Relaxed structures from a DFT study of interstitial B at the Si core of the Frank partial of vacancy type in SiC (P63mc)

They can include metastable forms and reference structures, such as a clean host or a free molecule. Learned potentials proposed many of the starting structures, and made any amorphous part.

The defect in the dipole's cell (BC360Si360, net moment 1 μB), relaxed in r2SCAN:
721
Lattice="15.9459 -19.0004 0.0069 16.0182 19.0004 0.1043 0 0 12.3107" pbc="T T T"
Si 21.262 -10.887 0.046
C 15.933 -9.075 0.033
Si 14.176 -8.367 0.028
Si 19.47 -8.437 0.046
C 14.194 -6.488 0.048
C 21.25 -8.998 0.051
Si 24.796 -8.045 0.067
C 19.476 -6.55 0.062
Si 15.979 -5.93 0.061
Si 21.23 -5.872 0.063
C 16.028 -4.06 0.088
C 21.242 -4.008 0.073
C 10.708 -3.707 0.064
Si 17.791 -3.438 0.086
Si 12.548 -3.336 0.093
C 17.869 -1.565 0.108
Si 16.128 -0.934 0.128
Si 21.328 -0.922 0.083
C 16.114 0.93 0.146
C 21.212 0.909 0.123
Si 19.499 1.551 0.123
C 8.986 2.863 0.118
C 14.288 3.41 0.145
C 19.483 3.423 0.119
Si 10.731 3.744 0.147
Si 21.244 3.987 0.109
Si 16.026 4.057 0.128
C 10.686 5.603 0.112
Si 7.116 5.745 0.068
C 21.273 5.849 0.103
C 16.007 5.931 0.111
Si 12.455 6.374 0.112
Si 17.767 6.573 0.103
C 7.125 7.652 0.066
C 12.466 8.252 0.096
C 17.766 8.465 0.09
Si 10.658 8.679 0.088
Si 15.989 9.078 0.09
C 10.661 10.561 0.071
C 12.691 -1.51 0.168
Si 10.98 -0.87 0.223
Si 14.382 1.55 0.179
C 11.042 0.918 0.281
Si 9.222 1.023 0.393
Si 6.354 0.231 1.228
C 25.265 0.383 1.293
C 7.998 -3.317 1.411
Si 4.457 -2.305 1.43
C 4.493 -0.357 1.359
C 16.78 -16.754 1.492
C 18.615 -14.201 1.529
C 13.225 -14.044 1.525
Si 15.026 -13.493 1.529
C 9.726 -11.104 1.534
Si 13.283 -10.824 1.547
C 7.944 -8.387 1.513
Si 11.512 -8.147 1.547
C 6.164 -5.673 1.486
Si 7.969 -5.223 1.47
C 2.629 -2.902 1.462
Si 24.16 -1.17 1.528
Si 0.789 0.323 1.454
C 6.348 2.285 1.484
Si 2.662 2.877 1.483
Si 20.404 -13.52 1.553
C 15.038 -11.573 1.551
C 20.399 -11.589 1.577
Si 18.605 -10.998 1.565
C 18.596 -9.098 1.581
C 13.263 -8.931 1.56
C 23.922 -8.749 1.604
Si 16.827 -8.458 1.577
Si 22.116 -8.308 1.594
C 16.841 -6.568 1.597
C 22.115 -6.437 1.603
C 11.518 -6.265 1.56
Si 18.607 -5.938 1.603
Si 13.338 -5.832 1.589
Si 23.863 -5.714 1.602
C 18.643 -4.064 1.622
C 13.397 -3.982 1.628
C 23.839 -3.885 1.6
Si 15.181 -3.417 1.632
Si 20.393 -3.407 1.618
Si 9.817 -3.011 1.607
Si 25.506 -2.996 1.604
C 29.109 -2.934 1.599
C 20.486 -1.545 1.636
Si 18.722 -0.936 1.648
C 30.892 -0.308 1.582
Si 27.162 0.524 1.579
Si 22.079 1.486 1.639
C 27.336 2.511 1.621
Si 29.172 3.018 1.614
Si 8.036 3.306 1.632
Si 23.876 3.76 1.639
C 8.027 5.217 1.619
C 23.93 5.62 1.632
C 18.636 5.935 1.643
Si 25.75 5.994 1.631
Si 9.775 6.095 1.644
Si 15.123 6.536 1.648
Si 20.411 6.512 1.636
C 9.795 7.98 1.628
Si 7.98 8.371 1.607
C 15.121 8.423 1.632
C 20.415 8.394 1.626
Si 23.993 8.723 1.626
Si 13.327 8.94 1.631
Si 18.653 9.079 1.626
C 13.318 10.84 1.615
C 18.64 10.977 1.613
Si 11.509 11.296 1.609
Si 22.201 11.416 1.611
Si 16.857 11.633 1.612
C 11.495 13.212 1.6
C 16.841 13.555 1.598
Si 13.217 14.087 1.6
Si 18.639 14.174 1.589
Si 14.972 16.754 1.584
C 15.276 -1.553 1.67
Si 13.549 -0.915 1.704
C 13.565 0.927 1.733
C 18.667 0.928 1.666
Si 16.939 1.563 1.682
C 11.676 3.321 1.697
C 22.086 3.34 1.651
C 16.886 3.44 1.668
Si 13.406 3.989 1.682
Si 18.631 4.059 1.655
C 13.369 5.841 1.655
C 9.949 -1.179 1.793
Si 11.826 1.506 1.794
B 23.984 0.902 1.916
C 8.764 -0.07 2.042
C 7.283 -0.561 2.612
Si 7.18 -2.51 2.906
Si 3.566 0.305 2.932
C 14.035 -16.695 3.041
Si 15.87 -16.099 3.037
C 8.831 -5.949 3.027
Si 5.312 -4.946 3.018
C 5.346 -3.002 2.978
C 1.72 -0.325 2.978
C 3.585 2.237 3.011
Si 5.403 2.907 3.032
C 15.91 -14.174 3.063
Si 17.71 -13.557 3.072
Si 12.377 -13.3 3.067
C 17.715 -11.638 3.098
C 12.381 -11.385 3.083
Si 15.94 -10.971 3.094
Si 21.262 -10.887 3.123
Si 10.635 -10.569 3.074
C 15.933 -9.075 3.11
C 21.25 -8.997 3.129
C 10.598 -8.677 3.079
Si 14.176 -8.366 3.105
Si 19.471 -8.436 3.124
Si 24.796 -8.043 3.144
Si 8.845 -7.848 3.051
C 14.194 -6.488 3.126
C 19.479 -6.547 3.14
C 24.797 -6.17 3.142
Si 15.98 -5.93 3.139
Si 21.233 -5.868 3.144
Si 10.66 -5.571 3.098
Si 26.52 -5.274 3.145
C 10.708 -3.707 3.142
Si 22.987 -3.324 3.148
C 26.49 -3.336 3.142
Si 28.161 -2.331 3.138
C 23.157 -1.42 3.147
C 28.047 -0.275 3.129
Si 29.96 0.353 3.124
C 5.381 4.87 3.084
Si 7.116 5.745 3.145
C 7.125 7.652 3.144
C 10.661 10.562 3.149
Si 19.537 11.587 3.149
C 14.147 13.493 3.139
C 19.528 13.508 3.131
Si 15.929 14.187 3.135
C 15.904 16.116 3.121
Si 17.729 16.75 3.104
C 16.03 -4.059 3.166
C 21.25 -4.001 3.155
Si 17.793 -3.437 3.166
Si 12.548 -3.336 3.171
C 17.872 -1.563 3.19
C 12.69 -1.51 3.246
Si 16.13 -0.934 3.209
Si 21.348 -0.906 3.176
C 16.118 0.931 3.231
C 21.231 0.926 3.195
Si 19.505 1.555 3.199
C 8.986 2.863 3.196
C 24.682 3.143 3.246
Si 26.528 3.317 3.179
C 14.289 3.41 3.224
C 19.479 3.427 3.193
Si 10.731 3.744 3.225
Si 21.235 4 3.186
Si 16.027 4.057 3.208
C 26.598 5.243 3.168
C 10.686 5.604 3.19
C 16.008 5.931 3.189
C 21.271 5.857 3.173
Si 23.072 6.329 3.169
Si 12.455 6.374 3.19
Si 17.768 6.573 3.182
C 23.075 8.204 3.164
C 12.466 8.253 3.173
C 17.766 8.465 3.168
Si 10.658 8.679 3.165
Si 21.32 8.957 3.163
Si 15.99 9.078 3.168
C 21.303 10.848 3.152
C 15.973 10.982 3.154
Si 14.173 11.551 3.151
Si 10.979 -0.87 3.301
Si 14.384 1.55 3.261
C 11.042 0.918 3.359
Si 9.221 1.023 3.47
Si 24.244 1.413 3.728
Si 6.354 0.231 4.305
C 4.492 -0.357 4.435
Si 7.969 -5.223 4.548
C 7.997 -3.317 4.489
C 2.628 -2.901 4.539
Si 4.457 -2.305 4.508
Si 0.792 0.323 4.529
C 16.783 -16.753 4.568
C 18.616 -14.201 4.607
C 13.232 -14.037 4.602
Si 15.03 -13.488 4.607
Si 20.405 -13.519 4.63
C 15.04 -11.57 4.629
C 9.731 -11.093 4.612
Si 18.606 -10.997 4.643
Si 13.284 -10.822 4.624
C 13.264 -8.93 4.638
C 7.943 -8.384 4.591
Si 11.512 -8.146 4.624
C 11.518 -6.264 4.638
C 6.164 -5.672 4.564
C 6.348 2.285 4.561
Si 2.664 2.877 4.56
C 20.399 -11.589 4.654
C 18.596 -9.097 4.658
C 23.923 -8.749 4.681
Si 16.828 -8.457 4.655
Si 22.116 -8.308 4.672
C 16.843 -6.567 4.675
C 22.116 -6.439 4.681
Si 18.608 -5.936 4.681
Si 13.338 -5.831 4.667
Si 23.864 -5.715 4.683
C 18.647 -4.063 4.7
C 13.397 -3.982 4.705
C 23.844 -3.894 4.685
Si 15.181 -3.417 4.71
Si 20.397 -3.402 4.699
Si 9.816 -3.011 4.684
Si 25.5 -2.985 4.686
C 29.113 -2.936 4.675
C 15.276 -1.553 4.748
C 20.495 -1.541 4.716
Si 24.24 -1.112 4.696
Si 18.732 -0.934 4.729
C 30.9 -0.307 4.656
Si 27.218 0.529 4.69
Si 22.108 1.561 4.726
C 27.371 2.519 4.701
Si 29.191 3.027 4.692
Si 8.036 3.306 4.709
C 16.891 3.44 4.748
C 22.061 3.409 4.738
Si 18.636 4.059 4.737
C 8.027 5.217 4.696
C 23.923 5.683 4.729
C 13.369 5.841 4.732
C 18.638 5.934 4.723
Si 25.752 6.009 4.71
Si 9.775 6.096 4.721
Si 15.123 6.537 4.726
Si 20.413 6.512 4.718
C 9.795 7.98 4.706
Si 7.98 8.372 4.685
C 15.121 8.423 4.71
C 20.416 8.395 4.705
Si 23.992 8.726 4.705
Si 13.327 8.94 4.709
Si 18.653 9.079 4.704
C 13.318 10.841 4.692
C 18.64 10.978 4.691
Si 11.509 11.297 4.686
Si 22.2 11.418 4.689
Si 16.857 11.634 4.689
C 11.495 13.214 4.677
C 16.841 13.556 4.675
Si 13.219 14.087 4.677
Si 18.638 14.174 4.667
Si 14.976 16.754 4.66
Si 13.549 -0.915 4.782
C 25.329 0.422 4.798
C 13.565 0.927 4.812
C 18.693 0.932 4.752
Si 16.954 1.563 4.764
C 11.676 3.321 4.775
Si 23.851 3.854 4.755
Si 13.407 3.99 4.76
C 9.949 -1.179 4.87
Si 11.826 1.506 4.872
C 8.763 -0.07 5.119
C 7.282 -0.561 5.689
Si 7.18 -2.51 5.983
Si 3.567 0.306 6.01
C 14.049 -16.691 6.119
Si 15.877 -16.097 6.115
C 15.914 -14.171 6.141
Si 17.713 -13.556 6.15
Si 12.382 -13.296 6.145
Si 8.845 -7.846 6.129
C 8.831 -5.948 6.105
Si 5.312 -4.946 6.096
C 5.345 -3.002 6.056
C 1.722 -0.324 6.055
C 3.586 2.237 6.089
Si 5.403 2.907 6.11
C 17.716 -11.637 6.176
C 12.382 -11.382 6.161
Si 15.941 -10.969 6.171
Si 21.262 -10.887 6.201
Si 10.636 -10.565 6.153
C 15.934 -9.073 6.188
C 21.25 -8.998 6.206
C 10.599 -8.674 6.158
Si 14.176 -8.366 6.183
Si 19.471 -8.435 6.202
Si 24.797 -8.044 6.222
C 14.194 -6.488 6.203
C 19.48 -6.547 6.218
C 24.8 -6.172 6.22
Si 15.98 -5.929 6.216
Si 21.234 -5.866 6.222
Si 10.66 -5.571 6.176
Si 26.523 -5.269 6.225
C 16.03 -4.059 6.244
C 21.254 -4 6.233
C 10.708 -3.707 6.219
Si 17.794 -3.436 6.243
Si 12.547 -3.336 6.248
Si 22.993 -3.319 6.227
C 26.499 -3.337 6.222
Si 28.172 -2.334 6.216
C 23.165 -1.423 6.225
C 28.107 -0.273 6.21
Si 29.982 0.353 6.205
Si 26.551 3.328 6.243
C 5.382 4.871 6.161
C 26.6 5.251 6.246
Si 7.116 5.745 6.223
C 7.125 7.652 6.221
C 23.072 8.221 6.248
C 17.767 8.465 6.246
Si 10.658 8.679 6.243
Si 21.317 8.963 6.244
Si 15.99 9.079 6.246
C 10.662 10.562 6.226
C 21.301 10.852 6.23
C 15.973 10.982 6.231
Si 14.174 11.551 6.229
Si 19.536 11.589 6.227
C 14.147 13.493 6.217
C 19.527 13.509 6.209
Si 15.929 14.188 6.212
C 15.906 16.116 6.198
Si 17.73 16.751 6.182
C 17.873 -1.563 6.265
C 12.689 -1.511 6.323
Si 16.132 -0.935 6.285
Si 21.369 -0.905 6.25
C 16.124 0.93 6.307
C 21.301 0.929 6.287
Si 24.566 1.247 6.336
Si 14.388 1.55 6.338
Si 19.549 1.556 6.288
C 8.986 2.863 6.273
C 24.696 3.095 6.263
C 14.291 3.41 6.302
C 19.484 3.427 6.279
Si 10.731 3.745 6.302
Si 21.235 4.006 6.283
Si 16.029 4.057 6.286
C 10.686 5.604 6.267
C 16.008 5.931 6.267
C 21.269 5.865 6.265
Si 12.455 6.374 6.268
Si 23.065 6.353 6.261
Si 17.768 6.573 6.261
C 12.466 8.253 6.251
Si 10.978 -0.87 6.379
C 11.04 0.918 6.436
Si 9.22 1.023 6.548
Si 6.354 0.231 7.383
C 4.492 -0.356 7.514
C 16.786 -16.752 7.647
C 6.164 -5.671 7.642
Si 7.969 -5.223 7.626
C 7.997 -3.317 7.567
C 2.628 -2.901 7.617
Si 4.457 -2.305 7.586
Si 0.798 0.324 7.609
C 6.347 2.285 7.639
Si 2.665 2.878 7.638
C 18.617 -14.2 7.685
C 13.236 -14.035 7.68
Si 15.033 -13.486 7.684
Si 20.405 -13.519 7.708
C 15.042 -11.568 7.706
C 20.4 -11.589 7.732
C 9.73 -11.093 7.69
Si 18.606 -10.997 7.72
Si 13.285 -10.821 7.703
C 18.596 -9.097 7.735
C 13.264 -8.929 7.716
Si 16.828 -8.457 7.732
C 7.944 -8.38 7.671
Si 22.116 -8.308 7.75
Si 11.512 -8.145 7.703
C 11.518 -6.264 7.716
Si 13.337 -5.831 7.744
C 30.912 -0.307 7.738
Si 18.638 14.175 7.745
Si 14.98 16.754 7.739
C 23.923 -8.75 7.759
C 16.843 -6.567 7.752
C 22.117 -6.44 7.758
Si 18.608 -5.936 7.759
Si 23.866 -5.716 7.759
C 18.647 -4.062 7.777
C 13.396 -3.983 7.783
C 23.847 -3.897 7.761
Si 15.18 -3.418 7.787
Si 20.397 -3.4 7.773
Si 9.816 -3.011 7.762
Si 25.499 -2.979 7.762
C 29.118 -2.938 7.754
C 15.274 -1.554 7.823
C 20.495 -1.538 7.787
Si 24.241 -1.098 7.76
Si 18.734 -0.935 7.803
C 25.375 0.416 7.761
Si 27.254 0.517 7.755
C 18.704 0.929 7.825
Si 16.962 1.563 7.839
C 27.381 2.523 7.772
Si 29.197 3.03 7.768
Si 8.036 3.306 7.787
C 16.891 3.439 7.826
C 22.095 3.361 7.809
Si 23.874 3.814 7.796
Si 13.407 3.99 7.837
Si 18.636 4.057 7.817
C 8.027 5.217 7.774
C 23.931 5.659 7.787
C 13.369 5.841 7.81
C 18.637 5.934 7.802
Si 25.753 6.009 7.788
Si 9.775 6.095 7.799
Si 15.123 6.537 7.803
Si 20.409 6.516 7.799
C 9.795 7.979 7.784
Si 7.98 8.371 7.762
C 15.121 8.423 7.788
C 20.413 8.397 7.785
Si 23.992 8.732 7.785
Si 13.328 8.94 7.786
Si 18.652 9.08 7.783
C 13.318 10.841 7.77
C 18.639 10.979 7.769
Si 11.51 11.297 7.764
Si 22.201 11.419 7.767
Si 16.856 11.634 7.767
C 11.497 13.213 7.756
C 16.84 13.556 7.753
Si 13.22 14.086 7.755
C 9.948 -1.179 7.948
Si 13.548 -0.915 7.857
C 13.564 0.926 7.886
Si 11.825 1.506 7.948
Si 22.228 1.503 7.851
C 11.676 3.321 7.852
C 8.762 -0.07 8.197
C 7.282 -0.561 8.767
C 5.345 -3.002 9.134
Si 7.18 -2.51 9.061
C 1.723 -0.324 9.136
Si 3.567 0.306 9.089
C 14.049 -16.692 9.197
Si 15.877 -16.097 9.194
C 15.914 -14.172 9.219
Si 17.712 -13.556 9.228
Si 12.382 -13.296 9.222
C 12.383 -11.383 9.238
Si 15.941 -10.969 9.25
Si 10.636 -10.567 9.231
C 10.599 -8.676 9.237
Si 8.846 -7.846 9.209
C 8.831 -5.948 9.184
Si 5.312 -4.946 9.174
Si 24.51 1.261 9.167
C 3.586 2.238 9.168
Si 5.403 2.908 9.188
C 5.382 4.871 9.239
C 17.716 -11.637 9.253
Si 21.262 -10.887 9.278
C 15.934 -9.074 9.266
C 21.25 -8.999 9.284
Si 14.176 -8.366 9.261
Si 19.471 -8.436 9.279
Si 24.798 -8.046 9.299
C 14.193 -6.488 9.281
C 19.479 -6.548 9.295
C 24.802 -6.176 9.296
Si 15.979 -5.93 9.294
Si 21.233 -5.868 9.297
Si 10.66 -5.571 9.254
Si 26.522 -5.268 9.301
C 16.028 -4.06 9.32
C 21.251 -4.002 9.308
C 10.708 -3.707 9.297
Si 17.791 -3.438 9.318
Si 12.548 -3.336 9.326
Si 22.99 -3.322 9.296
C 26.498 -3.336 9.301
Si 28.172 -2.335 9.293
C 17.868 -1.565 9.337
C 23.154 -1.428 9.288
Si 21.358 -0.908 9.33
C 28.114 -0.276 9.285
Si 29.984 0.353 9.284
C 24.702 3.097 9.311
Si 26.549 3.324 9.314
Si 21.247 3.985 9.346
C 26.602 5.249 9.321
C 10.686 5.603 9.345
Si 7.116 5.745 9.301
C 16.007 5.931 9.344
C 21.273 5.851 9.335
Si 23.071 6.335 9.326
Si 12.455 6.374 9.345
Si 17.767 6.573 9.338
C 7.125 7.652 9.299
C 23.074 8.21 9.322
C 12.467 8.252 9.328
C 17.766 8.465 9.324
Si 10.659 8.679 9.321
Si 21.319 8.96 9.321
Si 15.989 9.079 9.324
C 10.663 10.56 9.304
C 21.302 10.85 9.308
C 15.973 10.982 9.309
Si 14.174 11.551 9.307
Si 19.537 11.588 9.305
C 14.148 13.493 9.296
C 19.527 13.508 9.287
Si 15.929 14.187 9.291
C 15.906 16.116 9.279
Si 17.73 16.751 9.261
C 12.69 -1.511 9.4
Si 16.129 -0.935 9.359
C 16.12 0.93 9.377
C 21.287 0.92 9.38
Si 14.385 1.55 9.411
Si 19.546 1.551 9.368
C 8.986 2.863 9.351
C 14.289 3.41 9.379
C 19.489 3.423 9.353
Si 10.731 3.744 9.38
Si 16.027 4.057 9.363
Si 10.979 -0.87 9.456
C 11.04 0.918 9.513
Si 9.221 1.023 9.625
Si 6.354 0.231 10.462
C 7.998 -3.317 10.645
C 4.493 -0.357 10.592
C 16.783 -16.753 10.727
C 7.944 -8.386 10.748
C 6.164 -5.673 10.719
Si 7.969 -5.223 10.704
C 2.629 -2.901 10.696
Si 4.457 -2.305 10.664
Si 0.793 0.323 10.689
C 25.296 0.437 10.678
C 6.348 2.285 10.717
Si 2.663 2.878 10.717
C 18.616 -14.201 10.763
C 13.232 -14.039 10.757
Si 15.03 -13.489 10.762
Si 20.405 -13.519 10.786
C 15.04 -11.57 10.784
C 20.399 -11.589 10.81
C 9.729 -11.099 10.767
Si 18.605 -10.998 10.798
Si 13.284 -10.823 10.781
C 18.596 -9.098 10.813
C 13.264 -8.931 10.794
C 23.923 -8.75 10.837
Si 16.827 -8.458 10.81
Si 22.116 -8.31 10.827
Si 11.512 -8.147 10.781
C 16.841 -6.569 10.83
C 22.115 -6.442 10.835
C 11.518 -6.265 10.794
Si 18.606 -5.939 10.836
Si 13.337 -5.832 10.822
Si 23.865 -5.721 10.833
C 23.845 -3.905 10.831
Si 20.389 -3.408 10.847
Si 9.817 -3.011 10.84
Si 25.493 -2.979 10.837
C 29.114 -2.936 10.834
Si 24.224 -1.104 10.803
C 30.904 -0.307 10.82
Si 27.206 0.52 10.796
C 27.369 2.516 10.844
Si 29.188 3.024 10.844
Si 7.98 8.371 10.84
C 13.318 10.84 10.848
C 18.641 10.977 10.846
Si 11.509 11.296 10.842
Si 22.201 11.417 10.845
Si 16.857 11.633 10.845
C 11.496 13.213 10.834
C 16.841 13.555 10.832
Si 13.219 14.087 10.834
Si 18.639 14.174 10.823
Si 14.977 16.754 10.819
C 18.641 -4.066 10.853
C 13.396 -3.983 10.86
Si 15.18 -3.418 10.864
C 15.275 -1.554 10.9
C 20.476 -1.549 10.857
Si 13.548 -0.915 10.935
Si 18.721 -0.937 10.875
C 18.677 0.927 10.894
Si 16.946 1.563 10.911
Si 8.036 3.306 10.865
C 11.675 3.321 10.929
C 16.889 3.44 10.901
C 22.088 3.361 10.886
Si 23.874 3.802 10.854
Si 13.406 3.989 10.915
Si 18.636 4.057 10.889
C 8.027 5.217 10.852
C 23.931 5.648 10.858
C 13.369 5.841 10.887
C 18.637 5.933 10.877
Si 25.752 6.002 10.863
Si 9.775 6.095 10.877
Si 15.122 6.537 10.881
Si 20.413 6.507 10.871
C 9.795 7.979 10.861
C 15.121 8.423 10.865
C 20.416 8.391 10.86
Si 23.992 8.723 10.861
Si 13.327 8.94 10.864
Si 18.654 9.078 10.86
C 9.949 -1.179 11.026
C 13.564 0.927 10.963
Si 11.825 1.506 11.025
Si 22.166 1.505 10.956
C 8.763 -0.07 11.275
C 7.283 -0.561 11.845
Si 7.18 -2.51 12.139
Si 24.458 1.253 12.097
C 5.346 -3.002 12.212
C 1.721 -0.325 12.214
Si 3.566 0.305 12.167
C 3.585 2.237 12.246
C 14.034 -16.695 12.276
Si 15.869 -16.099 12.272
C 15.91 -14.174 12.297
Si 17.71 -13.557 12.305
Si 12.377 -13.302 12.299
C 17.715 -11.638 12.331
C 12.38 -11.387 12.316
Si 15.94 -10.971 12.327
Si 10.634 -10.571 12.309
C 10.598 -8.679 12.314
Si 8.846 -7.849 12.285
C 8.831 -5.949 12.261
Si 10.66 -5.571 12.332
Si 5.312 -4.946 12.251
C 23.116 -1.452 12.33
Si 5.403 2.907 12.266
C 5.381 4.87 12.317
Si 17.729 16.75 12.339
C 24.798 -6.173 12.376
Si 26.52 -5.273 12.377
Si 22.976 -3.336 12.356
C 26.492 -3.337 12.376
Si 28.161 -2.33 12.37
C 28.059 -0.273 12.359
Si 29.96 0.353 12.359
C 24.693 3.076 12.374
Si 26.533 3.314 12.386
C 26.597 5.24 12.399
Si 23.075 6.32 12.404
C 23.076 8.199 12.4
Si 21.321 8.956 12.397
C 21.303 10.847 12.385
C 15.973 10.981 12.387
Si 14.173 11.551 12.385
Si 19.538 11.587 12.382
C 14.147 13.493 12.374
C 19.528 13.507 12.365
Si 15.929 14.187 12.369
C 15.905 16.116 12.356
